Formula & Space group & Case & Functional & Remark & Result \\
\hline
Pt_3 on clean tetragonal W₂N(001) (β-Mo₂N structure) & - & not reacted with the substrate & GGA-PBEsol & the same calculation in r2SCAN+rVV10 missed its lab check; a much lower form may have been missed; rests on an intact structure that is metastable against reacting with the surface; the surface is metastable, as it has a lower form; the flat form isn't level & energy of the heaped or upright form less the flat-lying form 3.53 eV \\
surface reaction (CH₃)₂NNH₂_ads → CH₃N(CH₃)NH_ads + H_ads on TiN(100), N/Ti termination & - & - & RPBE//rev-vdW-DF2 & not checked against measurements & ΔE_rxn (species adsorbed separately) 0.23 eV \\
Hf(OEt)4 adsorbed on bare Co(0001) & - & undissociated, 0.68 molecules/nm² & r²SCAN+rVV10 & this method missed its lab check; counts from the monomer, though the vapour can be largely dimers & adsorption energy E_ads (negative = exothermic) -2.54 eV \\
fluorinated α-Al2O3(0001), with 15.3 F per nm² & - & reaction Al* + 3 F* + 3 HCOOH(g) → Al vacancy + Al(HCOO)3(g) + 3 HF(g) at a top Al atom (originally bonded to 3 O and 3 F), 1.37 nm² cell & rev-vdW-DF2//r²SCAN+rVV10 & r2SCAN+rVV10 missed its lab check on which materials etch & overall reaction energy per atom removed 4.02 eV \\
amorphous InGaZnO₄ & - & O atom (bonded to 1 In, 1 Ga and 2 Zn; 3.81 Å from the defect) at interstitial H (charge +1; as a hydroxyl; nearest metals Ga at 2.5 Å, Zn at 2.5 Å, Zn at 2.7 Å, Ga at 2.8 Å and Ga at 3.0 Å) & r²SCAN & not checked against measurements; a learned potential made the glass; includes a lasting rearrangement of the glass; without the cell's charged background, about 0.2 eV higher per unit of positive charge; with the core hole its sign may differ & initial-state O 1s binding energy relative to the average for oxygen in the defect-free film 0.03 eV; initial-state O 1s core-level binding energy shift relative to the same atom in the defect-free structure 0.12 eV \\
Sc,F-codoped polar orthorhombic Hf₀.₅Zr₀.₅O₂ (Pca2₁) with Sc on 6.25% of cation sites and F on 3.12% of anion sites & - & stress-free, single Hf₁₅Zr₁₅Sc₂O₆₂F₂ special quasirandom structure, collective polarization reversal through the nonpolar tetragonal intermediate & r²SCAN+rVV10 & this method missed its lab check; real films switch at far lower fields & intrinsic coercive field from the maximum slope of the switching path, forward 15.2 MV/cm; ideal coercive field from the steepest point of the switching energy profile, backward 14.0 MV/cm \\
amorphous SiO2 with 4.1 OH per nm² & - & band of the symmetric Si-O stretch of O bonded to C and Si (mixed with the skeletal bend at Si bonded to C and three O; Si-C stretch of CH2 bonded to C and Si; one mode per cell) at the reacting site after the step O-H* + Si(nPr)(OMe)3 → O-Si(nPr)(OMe)2* + MeOH, 1.5 nm² cell & GGA-PBEsol & not checked against measurements; one small patch, and a learned potential made the glass; the product may have lower forms & IR intensity per cell from the dynamic dipole normal to the surface 60 km/mol \\
Si-N cleavage reaction in the SiN_x wet etch by aqueous H₃PO₄ (model cluster Si(NHSiH₃)(NH₂)₂-NHSiH₃) & - & microsolvated by 3 extra waters, 1 mol/L etchant, associative route & ωB97M-V/C-PCM//B3LYP-D4 & this method missed its lab check & Gibbs free energy of the product complex relative to the separated reactants at 25 °C -42.5 kJ mol⁻¹ \\
reaction star-C4* → CCC* + C* on Al/Rh-terminated RhAl(110) & - & star-C4: three bare carbon atoms around a fourth & harmonic transition-state theory on r²SCAN+rVV10//rev-vdW-DF2 & the same calculation in rev-vdW-DF2 missed its lab check on barriers & log10 of the forward rate coefficient in s⁻¹ at 200 °C 5.0; log10 of the forward rate coefficient in s⁻¹ at 300 °C 6.5; log10 of the forward rate coefficient in s⁻¹ at 400 °C 7.6; log10 of the reverse rate coefficient in s⁻¹ per surface site at 300 °C, for unit coverages of the reacting species 0.0 \\
single tantalum atom on the (0001) face of ruthenium & - & - & r²SCAN+rVV10 & - & shortest adatom–Ru bond length at the saddle point of the hop with the lowest activation energy 2.31 Å; adatom height at the transition state of the easiest hop, relative to the clean surface's outermost atom 1.79 Å; atoms-in-molecules (AIM) charge at the saddle point of the minimum-barrier hop 0.85 e; adatom spin moment magnitude (Hirshfeld) at the lowest-barrier hopping saddle point 0.00 Bohr magnetons \\
SiO₂-capped Si₀.₇₅Ge₀.₂₅(110) pseudomorphically strained to silicon & - & Si atom (bonded to 2 O at 1.61 to 1.62 Å, 1 Si at 2.31 Å and 1 Ge at 2.38 Å; bonded to the added O; 0.9 Å into the Si0.75Ge0.25 from the interface) at interstitial O (charge 0; 0.3 Å into the Si0.75Ge0.25 from the interface) in a stack & r²SCAN ΔSCF on HSE06 geometries & atoms' shifts narrowly missed their lab check; one small model of the interface; the frozen core made Si's shifts 12% too large in test molecules & XPS binding-energy shift of Si 2p from the same atom's defect-free value 0.62 eV \\
isolated system of one neutral sodium atom and one neutral rhenium atom & - & collision treated classically, repulsive wall only, lowest state found, as a function of relative translational energy & scalar-relativistic LDA & not checked against measurements & σMT(E = 100 eV) 3.57 Å²; σMT(E = 300 eV) 2.12 Å²; σMT(E = 1000 eV) 1.10 Å²; σMT(E = 3000 eV) 0.552 Å² \\
GaLa₃ & Pm3̄m & r2SCAN-optimized geometry & r²SCAN + spin-orbit coupling + Boltzmann transport with a constant mean free path & not checked against measurements; the lattice has imaginary phonons at 295 K in one or more functionals & transverse orbital magnetoresistance ratio averaged over three axes for field times mean free path of 100 T nm 1.5 %; transverse orbital magnetoresistance ratio averaged over three axes for field times mean free path of 1000 T nm 38 %; orbital magnetoresistance with field parallel to current (average of three axes, B times mean free path = 100 T nm) 1.2 %; orbital magnetoresistance with field parallel to current (average of three axes, B times mean free path = 1000 T nm) 26 % \\
HfZrO₄ (HZO) & Pc & silicon dopant on a hafnium site paired with a nitrogen dopant on an oxygen site, ordered alloy, lowest-energy configuration for each charge state & HSE & the supercell may bias an open shell's anisotropy; its two charges lie on unlike sites or axes; not checked against measurements & Fermi level above EV at which the stable charge state changes between +3 and +2, for a hydrostatic volume change of +1.5% 2.094 eV; CTL (+3/+2) referenced to the valence band edge, -2% in-plane biaxial strain on (001) 2.197 eV; CTL (+3/+2) referenced to the valence band edge, +2% in-plane biaxial strain on (001) 2.117 eV; defect level E(+3/+2) − Ev, uniaxially stressed along [100] to +1% strain 2.095 eV \\
4H-silicon carbide & - & titanium interstitial, 4H polytype, charge 0, spin 1, about Cs symmetry, nucleus: Si with 4 C at 1.80 to 1.98 Å and 1 Ti at 2.20 Å, 2.2 Å from the atom with the most spin & HSE & the ground state is unsure; the isotropic part lacks core polarization & Fermi-contact hyperfine coupling a for silicon-29 14.5 MHz; anisotropic ²⁹Si hyperfine constant b (A∥ = a + 2b) -0.91 MHz \\
*SiClF₂ → *SiClF + *F on TaSi₂(101̄2) (Si-terminated) & - & - & harmonic transition-state theory on r²SCAN+rVV10//rev-vdW-DF2 & the same calculation in rev-vdW-DF2 missed its lab check on barriers & log10 of the forward rate coefficient in s⁻¹ at 200 °C 9.0; log10 of the forward rate coefficient in s⁻¹ at 300 °C 9.8; log10 of the forward rate coefficient in s⁻¹ at 400 °C 10.4 \\